First-principles data

DFT (r2SCAN) predicts that BaSr2MoN4 (Pmn21) has a K/G of 3.96, a longitudinal wave speed cL of 4.50 km s⁻¹, a transverse acoustic velocity of 1.96 km s⁻¹, a vm of 2.21 km s⁻¹, a TD of 241 K and a minimum lattice contribution to the thermal conductivity of 0.63 W m-1 K-1.
r²SCAN+rVV10 gives CuAgS6 (No. 12) (remark: metallic, and in good metals electrons carry most of the heat) a K/G of 2.05, a longitudinal wave speed cL of 3.37 km s⁻¹, a transverse acoustic velocity of 1.83 km s⁻¹, a vm of 2.04 km s⁻¹, a TD of 221 K and a minimum lattice contribution to the thermal conductivity of 0.52 W m-1 K-1.
DFT (r2SCAN) gives AlFe5V4 (No. 123) (remark: metallic, and in good metals electrons carry most of the heat) a K/G of 1.08, a longitudinal wave speed cL of 6.02 km s⁻¹, a transverse acoustic velocity of 3.88 km s⁻¹, a vm of 4.25 km s⁻¹, a TD of 549 K and a minimum lattice contribution to the thermal conductivity of 1.4 W m-1 K-1.
r²SCAN+U+rVV10 predicts that NiCsI3 (No. 194) has a K/G of 2.32, a longitudinal wave speed cL of 2.28 km s⁻¹, a transverse acoustic velocity of 1.19 km s⁻¹, a vm of 1.33 km s⁻¹, a TD of 119 K and a minimum lattice contribution to the thermal conductivity of 0.23 W m-1 K-1.
DFT (r2SCAN) predicts that Rh2MnMg (No. 123) (remark: metallic, and in good metals electrons carry most of the heat) has a K/G of 1.97, a longitudinal wave speed cL of 5.47 km s⁻¹, a transverse acoustic velocity of 3.01 km s⁻¹, a vm of 3.36 km s⁻¹, a TD of 412 K and a minimum lattice contribution to the thermal conductivity of 1.1 W m-1 K-1.
DFT (r2SCAN) gives Mg4ScCa (No. 216) (remark: metallic, and in good metals electrons carry most of the heat) a K/G of 1.54, a longitudinal wave speed cL of 6.11 km s⁻¹, a transverse acoustic velocity of 3.61 km s⁻¹, a vm of 3.99 km s⁻¹, a TD of 404 K and a minimum lattice contribution to the thermal conductivity of 0.85 W m-1 K-1.
DFT (r2SCAN) predicts that VHgF6 (No. 148) has a K/G of 2.14, a longitudinal wave speed cL of 2.61 km s⁻¹, a transverse acoustic velocity of 1.40 km s⁻¹, a vm of 1.57 km s⁻¹, a TD of 194 K and a minimum lattice contribution to the thermal conductivity of 0.52 W m-1 K-1.
When LaV2Al20 (Fd-3m) is measured, the Debye temperature is 510 K (calorimetric, approximate value, specific heat). DFT (r2SCAN) predicts that LaV2Al20 (Fd-3m) (remark: metallic, and in good metals electrons carry most of the heat) has a K/G of 1.46, a longitudinal wave speed cL of 7.42 km s⁻¹, a transverse acoustic velocity of 4.44 km s⁻¹, a vm of 4.92 km s⁻¹, a TD of 575 K and a minimum lattice contribution to the thermal conductivity of 1.4 W m-1 K-1.
r²SCAN+rVV10 predicts that Bi2Ge2S5 (No. 164) has a K/G of 1.56, a longitudinal wave speed cL of 3.69 km s⁻¹, a transverse acoustic velocity of 2.17 km s⁻¹, a vm of 2.41 km s⁻¹, a TD of 251 K and a minimum lattice contribution to the thermal conductivity of 0.55 W m-1 K-1.
r²SCAN+rVV10 predicts that Al2AgLiTe4 (No. 82) has a K/G of 2.53, a longitudinal wave speed cL of 3.59 km s⁻¹, a transverse acoustic velocity of 1.83 km s⁻¹, a vm of 2.05 km s⁻¹, a TD of 196 K and a minimum lattice contribution to the thermal conductivity of 0.42 W m-1 K-1.
DFT (r2SCAN) gives Au5Cu4Ta (No. 123) (remark: metallic, and in good metals electrons carry most of the heat) a K/G of 4.17, a longitudinal wave speed cL of 3.74 km s⁻¹, a transverse acoustic velocity of 1.60 km s⁻¹, a vm of 1.80 km s⁻¹, a TD of 217 K and a minimum lattice contribution to the thermal conductivity of 0.63 W m-1 K-1.
r²SCAN+rVV10 gives IrSr2N (No. 123) (remark: metallic, and in good metals electrons carry most of the heat) a K/G of 2.16, a longitudinal wave speed cL of 4.33 km s⁻¹, a transverse acoustic velocity of 2.32 km s⁻¹, a vm of 2.59 km s⁻¹, a TD of 257 K and a minimum lattice contribution to the thermal conductivity of 0.56 W m-1 K-1.
DFT (r2SCAN) gives NbSc12C7 (No. 148) (remark: metallic, and in good metals electrons carry most of the heat) a K/G of 1.34, a longitudinal wave speed cL of 7.66 km s⁻¹, a transverse acoustic velocity of 4.68 km s⁻¹, a vm of 5.17 km s⁻¹, a TD of 604 K and a minimum lattice contribution to the thermal conductivity of 1.5 W m-1 K-1.
DFT (r2SCAN) gives La5Au4Ga (P4/mmm) (remark: metallic, and in good metals electrons carry most of the heat) a K/G of 3.26, a longitudinal wave speed cL of 3.16 km s⁻¹, a transverse acoustic velocity of 1.47 km s⁻¹, a vm of 1.66 km s⁻¹, a TD of 165 K and a minimum lattice contribution to the thermal conductivity of 0.38 W m-1 K-1.
DFT (r2SCAN) predicts that SrBaGe (No. 62) has a K/G of 1.74, a longitudinal wave speed cL of 3.32 km s⁻¹, a transverse acoustic velocity of 1.90 km s⁻¹, a vm of 2.11 km s⁻¹, a TD of 189 K and a minimum lattice contribution to the thermal conductivity of 0.36 W m-1 K-1.
DFT (r2SCAN) gives SrBaP2O7 (No. 62) a K/G of 1.99, a longitudinal wave speed cL of 5.14 km s⁻¹, a transverse acoustic velocity of 2.82 km s⁻¹, a vm of 3.14 km s⁻¹, a TD of 375 K and a minimum lattice contribution to the thermal conductivity of 0.96 W m-1 K-1.
DFT (r2SCAN) predicts that AlScMgO4 (No. 74) has a K/G of 1.74, a longitudinal wave speed cL of 9.55 km s⁻¹, a transverse acoustic velocity of 5.44 km s⁻¹, a vm of 6.05 km s⁻¹, a TD of 823 K and a minimum lattice contribution to the thermal conductivity of 2.4 W m-1 K-1.
r²SCAN+rVV10 predicts that SiAsTe3 (R-3) has a K/G of 1.72, a longitudinal wave speed cL of 3.03 km s⁻¹, a transverse acoustic velocity of 1.74 km s⁻¹, a vm of 1.93 km s⁻¹, a TD of 185 K and a minimum lattice contribution to the thermal conductivity of 0.38 W m-1 K-1.
DFT (r2SCAN) gives Tl6TeO6 (R-3) a K/G of 3.03, a longitudinal wave speed cL of 2.24 km s⁻¹, a transverse acoustic velocity of 1.07 km s⁻¹, a vm of 1.21 km s⁻¹, a TD of 134 K and a minimum lattice contribution to the thermal conductivity of 0.34 W m-1 K-1.
DFT (r2SCAN) gives Zr3P2 (No. 62) (remark: metallic, and in good metals electrons carry most of the heat) a K/G of 1.87, a longitudinal wave speed cL of 6.50 km s⁻¹, a transverse acoustic velocity of 3.63 km s⁻¹, a vm of 4.04 km s⁻¹, a TD of 452 K and a minimum lattice contribution to the thermal conductivity of 1.1 W m-1 K-1.
r²SCAN+rVV10 predicts that DyN3O9 (No. 14) has a K/G of 1.80, a longitudinal wave speed cL of 3.67 km s⁻¹, a transverse acoustic velocity of 2.08 km s⁻¹, a vm of 2.31 km s⁻¹, a TD of 299 K and a minimum lattice contribution to the thermal conductivity of 0.83 W m-1 K-1.
r²SCAN+rVV10 gives Al2MgSe4 (No. 82) a K/G of 1.88, a longitudinal wave speed cL of 4.31 km s⁻¹, a transverse acoustic velocity of 2.40 km s⁻¹, a vm of 2.67 km s⁻¹, a TD of 272 K and a minimum lattice contribution to the thermal conductivity of 0.59 W m-1 K-1.
r²SCAN+rVV10 predicts that C14H10Br2CuN4 (No. 14) has a K/G of 2.16, a longitudinal wave speed cL of 3.54 km s⁻¹, a transverse acoustic velocity of 1.90 km s⁻¹, a vm of 2.12 km s⁻¹, a TD of 285 K and a minimum lattice contribution to the thermal conductivity of 0.83 W m-1 K-1.
DFT (r2SCAN) gives Sm3Ni6Ga2 (Im-3m) (remark: metallic, and in good metals electrons carry most of the heat) a K/G of 2.08, a longitudinal wave speed cL of 4.38 km s⁻¹, a transverse acoustic velocity of 2.37 km s⁻¹, a vm of 2.65 km s⁻¹, a TD of 312 K and a minimum lattice contribution to the thermal conductivity of 0.79 W m-1 K-1.
DFT (r2SCAN) gives Ru5CrTa2B2 (No. 127) (remark: metallic, and in good metals electrons carry most of the heat) a K/G of 1.80, a longitudinal wave speed cL of 6.35 km s⁻¹, a transverse acoustic velocity of 3.59 km s⁻¹, a vm of 3.99 km s⁻¹, a TD of 509 K and a minimum lattice contribution to the thermal conductivity of 1.4 W m-1 K-1.
DFT (r2SCAN) predicts that Al3Cu2IrZr2Hf (No. 38) (remark: metallic, and in good metals electrons carry most of the heat) has a K/G of 1.99, a longitudinal wave speed cL of 5.39 km s⁻¹, a transverse acoustic velocity of 2.96 km s⁻¹, a vm of 3.29 km s⁻¹, a TD of 384 K and a minimum lattice contribution to the thermal conductivity of 0.96 W m-1 K-1.
DFT (r2SCAN) predicts that FeNbB (No. 189) (remark: metallic, and in good metals electrons carry most of the heat) has a K/G of 1.41, a longitudinal wave speed cL of 7.65 km s⁻¹, a transverse acoustic velocity of 4.62 km s⁻¹, a vm of 5.11 km s⁻¹, a TD of 681 K and a minimum lattice contribution to the thermal conductivity of 1.9 W m-1 K-1.
r²SCAN+rVV10 predicts that InMnYSe3 (No. 63) has a K/G of 2.59, a longitudinal wave speed cL of 3.00 km s⁻¹, a transverse acoustic velocity of 1.52 km s⁻¹, a vm of 1.70 km s⁻¹, a TD of 170 K and a minimum lattice contribution to the thermal conductivity of 0.38 W m-1 K-1.
DFT (r2SCAN) gives Cu2SiTe2Se (No. 36) a K/G of 2.15, a longitudinal wave speed cL of 4.21 km s⁻¹, a transverse acoustic velocity of 2.26 km s⁻¹, a vm of 2.52 km s⁻¹, a TD of 260 K and a minimum lattice contribution to the thermal conductivity of 0.58 W m-1 K-1.
r²SCAN+rVV10 gives Bi2SnLa4Te (No. 119) (remark: metallic, and in good metals electrons carry most of the heat) a K/G of 1.79, a longitudinal wave speed cL of 3.62 km s⁻¹, a transverse acoustic velocity of 2.05 km s⁻¹, a vm of 2.28 km s⁻¹, a TD of 206 K and a minimum lattice contribution to the thermal conductivity of 0.40 W m-1 K-1.
DFT (r2SCAN) gives Na3NpO4(OH)2·2H2O (No. 14) a K/G of 2.15, a longitudinal wave speed cL of 3.90 km s⁻¹, a transverse acoustic velocity of 2.09 km s⁻¹, a vm of 2.34 km s⁻¹, a TD of 318 K and a minimum lattice contribution to the thermal conductivity of 0.94 W m-1 K-1.
r²SCAN+U gives Al4Mn3YO12 (No. 204) a K/G of 1.54, a longitudinal wave speed cL of 9.27 km s⁻¹, a transverse acoustic velocity of 5.47 km s⁻¹, a vm of 6.06 km s⁻¹, a TD of 860 K and a minimum lattice contribution to the thermal conductivity of 2.6 W m-1 K-1.